Within HSE06, H interstitial close to the Si(001)/HfSiO₄ interface (0.1 Å into the Si from interface 2, the lower (001) face of Si against HfSiO4, bonded to 1 O at charge +1, bonded to 1 Si at charge -1, Fermi level at the VBM of Si, against H2 molecules) (remark: one site in one model; its rebonding leaves an atom further out short of a bond; not checked against measurements) is found to have a formation energy of the 0 charge state of 1.40 eV and a formation energy of the -1 charge state of 1.90 eV.